Simulation summary

[DFT (PBE)] Sn₃SiS₈ (#5): mean Sn–neighbor distance (4 nearest neighbors) = 2.435 Å, mean Si–neighbor distance (4 nearest neighbors) = 2.151 Å
[DFT (PBEsol)] SnGeSi22 (P1): mean Sn–neighbor distance (4 nearest neighbors) = 2.536 Å
[DFT (PBEsol)] Sn₃GeSi₂N₈ (#6): mean Sn–neighbor distance (4 nearest neighbors) = 2.024 Å
[DFT (PBEsol)] Mg₂SnSiN₄ (#7): mean Sn–neighbor distance (4 nearest neighbors) = 2.062 Å
[DFT (PBE)] SnGeSi₄O₁₂ (#5): mean Sn–neighbor distance (4 nearest neighbors) = 1.941 Å
[DFT (PBEsol)] SnGeSi₈ (#1): mean Sn–neighbor distance (4 nearest neighbors) = 2.569 Å
[DFT (PBEsol)] SnSi5 (Pm): mean Sn–neighbor distance (4 nearest neighbors) = 2.541 Å